optB88-vdW//r2SCAN+rVV10 gives the reaction [C4H9O3P]H* + HfCl4 → [C4H9O3P]HfCl3* + HCl at a full inhibitor layer of butylphosphonic acid (bound by BuPO3H2 + OH* → PC4H10O3* + H2O; 3.4 per nm²), less one molecule per cell, on amorphous SiO2 with 4.1 OH per nm² (1.45 nm² cell) (remark: not checked against measurements; from a constrained structure, not a true saddle; one patch of a glass that a learned potential made; the constraint may raise the top; the products lie above the transition state; the slab has a lower form) a TS energy relative to separated reactants of -1.96 eV.